DFT results

## CrAlF₆ (space group P4/mmm, No. 123), all spins aligned parallel
DFT-PBEsol results
net spin moment: 0.38 μB per atom

## MgMnSe₂ (space group P4̄m2, No. 115), (001) biaxial strain, ε = +1%
TASK results
net spin moment: 1.25 μB per atom

## KPrS₂ (space group R3̄m, No. 166), (0001) biaxial strain, ε = -0.8%
DFT-PBEsol results
net spin moment: 0.50 μB per atom

## FeAgO4 (space group I-4)
MN15-L results
net spin moment: 0.20 μB per atom